First-principles data

Formula, Symmetry, Case, Functional, Calculated band gap [eV], expt.
wurtzite SiC, -, -1.6% uniaxial strain along [1-100], HSE, 3.09, "unstrained SiC (2H, P63mc): band gap 3.33 eV"
ThSrBr₆, "R-3, no. 148", +1% biaxial strain in the (0001) plane, HSE, 5.47, -
ZnCdMgTe₃, "Imm2, no. 44", -, optPBE-vdW, 1.10, -
AgAuSc, "I4mm, no. 107", -2% uniaxial strain along [110], HSE12s, 0.00, -